According to HISS, N_i near the SiO2/Si3N4 interface (5.9 Å inside a-Si3N4 from interface 1, Si coordination number 3 (q = +1) and 3 (q = -1)) (remark: one site in one model; the same calculation in HSE06 missed its lab check) has a (0/-1) charge transition level above the VBM of amorphous Si3N4 of 1.96 eV.